Computed values

rVV10 gives monoclinic VSnS4 (P2/m, no. 10) a ΔHf of -0.65 eV/atom. r²SCAN gives LaAu2ZnAl (I-4m2) a ρ0 × λ (∥ c) of 19.04 10⁻¹⁶ Ω m². optB88-vdW predicts that TaRu5Si4 (P4/mmm) (remark: doubtful) has a density of states within about 0.2 eV of the Fermi energy of 0.369 states/eV per atom. r²SCAN gives monoclinic InYGe2O7 (C2, no. 5) (-2% (001) biaxial strain) (remark: without LO-TO splitting) a top zone-centre optical mode of 941 cm⁻¹. PBEsol predicts that trigonal Bi4Al3In (P3m1, no. 156) has a crystal density of 6.408 g/cc, an average nearest-neighbor distance of 2.772 Å, a unit cell dimension a of 4.544 Å, a cell length c of 14.95 Å and an average of the 4 shortest interatomic distances from the Bi site of 2.791 Å. r2SCAN+rVV10 gives IrRh2Al3 (Cmmm) a mean atomic volume of 13.2 Å³ per atom. PBEsol predicts that monoclinic Al2ScGaN4 (Cm, no. 8) has a static εr of 32.3. HSE06 gives hexagonal SnGaV4C2 (P-6m2, no. 187) (lattice parameters set to V4GaGeC2 values) a lowest optical-branch frequency at the BZ center (negative for an imaginary mode) of 105.8 cm⁻¹. optB88-vdW gives Ag2PdSn (Amm2) (on the lattice of Ag2InSn) a density of states within about 0.2 eV of the Fermi energy of 0.332 states/eV per atom and a mean carrier speed at the Fermi energy of 6.296 10⁵ m/s. PBEsol gives Sc4AsSe3 (Cmmm) (+2% biaxial strain in the (001) plane) (remark: without LO-TO splitting) a top zone-centre optical mode of 263 cm⁻¹. SOGGA gives BaLaIr (P3m1) a calculated energy band gap of 0.00 eV. PBEsol gives tetragonal PdIrTi6 (I4/mmm, no. 139) a bulk resistivity at room temperature of 68.8 μΩ cm. BLYP gives Ga4In (C2/m) (remark: doubtful: it relaxed to a cell whose proportions differ from the given one's by over 8%) a mean atomic volume of 25.7 Å³ per atom. v2-sregTM gives orthorhombic Ni3Nb (Pmmn, no. 59) a density of states within about 0.2 eV of the Fermi energy of 0.653 states/eV per atom. LDA gives orthorhombic Al2STe2 (Imm2, no. 44) (lattice parameters set to Ga2STe2 values) a calculated minimum vertical band gap of 2.351 eV. HSE06 predicts that trigonal NbTaSrCa2BaO9 (P3m1, no. 156) (remark: doubtful: it includes the strain energy of another functional's geometry) has a ΔH_mix relative to Ba3SrTaNbO9 (P3m1) and Ca3SrTaNbO9 (P3m1) of 6.122 meV atom⁻¹. PET-MAD-S 1.6 (machine-learned potential) predicts that hexagonal Zr5HfN6 (P-6m2, no. 187) (remark: without LO-TO splitting) has a top zone-centre optical mode of 635 cm⁻¹. AM05 predicts that tetragonal CdMgTe2 (P-4m2, no. 115) (+2.4% (001) biaxial strain) has a mean atomic volume of 34.8 Å³ per atom. SevenNet-0+D3(BJ) (machine-learned potential) predicts that cubic HgRbKTe (F-43m, no. 216) (remark: without LO-TO splitting) has a top zone-centre optical mode of 97 cm⁻¹. r²SCAN gives tetragonal ZnAlCu2Mg8 (P422, no. 89) (+1% uniaxial strain parallel to [001]) a calculated energy band gap of 0.00 eV. PBEsol predicts that orthorhombic PtK2P2 (Cmcm, no. 63) has a ΔHf of -0.53 eV/atom. r²SCAN predicts that monoclinic MoCaO4 (P2/c, no. 13) has a ΔHf of -2.71 eV/atom. Measurements on MoCaO4 (powellite, tetragonal, I41/a) find a formation enthalpy of -1546 kJ/mol (298 K). vdW-DF-cx predicts that rhombohedral ZnMg4Te5 (R3m, no. 160) (remark: doubtful: it includes the strain energy of another functional's geometry) has a ΔHf of -0.74 eV/atom. PET-OMat-S (machine-learned potential) predicts that HfPtNiGa (P-6m2) has a ΔHf of -0.79 eV/atom.